DFT results

Calculations on Fm-3m ScSb(100) on Fm-3m PaAs(100) with r2SCAN+rVV10 yield a work of separation of 1.86 J/m², a shortest distance across of 2.78 Å and a contact potential of 1.03 eV.
Calculations on TiO<sub>2</sub>(112) [I4<sub>1</sub>/amd] on a tetragonal AgTcO<sub>4</sub>(001) substrate with r2SCAN+rVV10 yield a work of separation of 1.22 J/m², a shortest distance across of 2.18 Å and an interface dipole of 0.944 eV.
Calculations on Ni(001)/rutile-type SiO<sub>2</sub>(110) with r2SCAN+rVV10 (remark: this method failed a lab check: a work of adhesion's change between two substrates) yield a work of separation of 1.39 J/m², a work of adhesion (at most twice the metal's surface energy) of 1.39 J/m² and a contact angle of 122 degrees. In the lab, Ni on SiO2 shows a work of adhesion of 1.02 J/m² (liquid metal, sessile drop).
With r2SCAN+rVV10, we obtain for the orthorhombic LaFeO3(100)/orthorhombic LaCrO3(100) interface a work of separation of 3.22 J/m², a shortest distance across of 1.96 Å and an interface dipole of 0.273 eV.
Calculations on rhombohedral Ti<sub>2</sub>O<sub>3</sub>(11-20) on a cubic CaO(100) substrate with r2SCAN+rVV10 (remark: this method failed a lab check: work of separation) yield a work of separation of 0.864 J/m².
Calculations on trigonal Sb<sub>2</sub>Te(0001) on a cubic NbC(100) substrate with r2SCAN+rVV10 yield a work of separation of 0.728 J/m², a shortest distance across of 2.96 Å and a contact potential of 0.858 eV.
With r2SCAN+rVV10, we obtain for monoclinic YTaO<sub>4</sub>(001) on a rhombohedral Ga<sub>2</sub>O<sub>3</sub>(01-12) substrate a work of separation of 2.24 J/m², a shortest distance across of 1.93 Å and an interface dipole of -0.0829 eV.
With r2SCAN+rVV10, we obtain for hexagonal Ti<sub>5</sub>Si<sub>3</sub>(0001) on a hexagonal Si<sub>3</sub>N<sub>4</sub>(0001) substrate (remark: this method failed a lab check: work of separation) a work of separation of 3.84 J/m².